Computed values

* Pb3MgSe3Te (R3m, #160), using the CdPb3Se3Te cell parameters: mBEEF theoretical band gap E_g 1.28 eV
* ordered AlP0.8As0.2 (I-4m2, #119), under uniaxial strain of -1.2% in the [100] direction: GFN1-xTB (tight binding) V/N 21.4 Å³ per atom
* HfTaNbC3 (P-3m1): PBEsol+DMFT largest screened d-shell local moment in the paramagnetic phase 0.045 μ_B, largest unscreened (instantaneous) d-shell local moment 1.653 μ_B, effective mass enhancement 1.027
* CdLiCsO2 (C2/m, #12): DFT (PBEsol) enthalpy of formation -1.36 eV/atom
* Zr6WPt (I4/mmm): PET-OMAD-S (machine-learned potential) wavenumber of the lowest-lying optical phonon at the Brillouin zone centre (negative if imaginary) 92.90 cm^-1
* Hf2S (P63/mmc, #194), under uniaxial strain of +1.2% in the [11-20] direction: SCAN theoretical band gap E_g 0.00 eV
* Al3Mo4Ti (I4/mmm, #139), using the TiCu4Al3 cell parameters: AM05 theoretical band gap E_g 0.00 eV
* Ba2NI (R-3m, #166): PET-OMAD-S (machine-learned potential) (remark: without LO-TO splitting) highest Γ-point phonon frequency 335 cm^-1